DFT results

Q: What does PBEsol give for Pt7Co [I4/mmm] (remark: not the ground state)?
A: The vt (polycrystal) is 2.060 km/s and the Debye characteristic temperature from elastic data is 282.5 K.

Task: estimate the r2SCAN result for triclinic ordered Ba5N2Se0.5S1.5 [P1].
Answer: vt (polycrystal) 1.672 km/s and Debye characteristic temperature from elastic data 177.3 K

Task: estimate the PBEsol result for tetragonal ordered Hf0.5Zr0.5TiVRu [P-4m2] (remark: not the ground state).
Answer: vt (polycrystal) 2.705 km/s and Debye characteristic temperature from elastic data 359.0 K

Q: What does r2SCAN give for CoNi12Ag3 [P4/mmm]?
A: The vt (polycrystal) is 2.866 km/s and the Debye characteristic temperature from elastic data is 420.0 K.

Task: estimate the PBEsol result for orthorhombic ordered Cd0.25Zn0.75S0.5Se0.5 [Cmm2].
Answer: vt (polycrystal) 2.298 km/s and Debye characteristic temperature from elastic data 273.3 K

Q: What does PBEsol give for Ti4CoPd [P4/mmm]?
A: The vt (polycrystal) is 2.950 km/s and the Debye characteristic temperature from elastic data is 403.0 K.

Q: What does HSE06 give for tetragonal TiFeN [P4/nmm]?
A: The vt (polycrystal) is 4.687 km/s and the Debye characteristic temperature from elastic data is 703.5 K.

Q: What does r2SCAN give for tetragonal V2CoNi3 [P4/mmm]?
A: The vt (polycrystal) is 3.047 km/s and the Debye characteristic temperature from elastic data is 453.9 K.

Q: What does PBEsol give for MgCdSe2 [Amm2] (on the lattice of MgCdTe2)?
A: The vt (polycrystal) is 1.690 km/s and the Debye characteristic temperature from elastic data is 171.6 K.

Q: What does r2SCAN give for hexagonal VAu3 [P63/mmc] (remark: not the ground state)?
A: The vt (polycrystal) is 1.342 km/s and the Debye characteristic temperature from elastic data is 175.8 K.

Q: What does PBEsol give for trigonal Al3PAsSb [P3m1]?
A: The vt (polycrystal) is 3.201 km/s and the Debye characteristic temperature from elastic data is 367.5 K.

Q: What does r2SCAN give for tetragonal Mn2Fe3Pt5 [P4/mmm] (remark: not the ground state)?
A: The vt (polycrystal) is 2.372 km/s and the Debye characteristic temperature from elastic data is 325.5 K.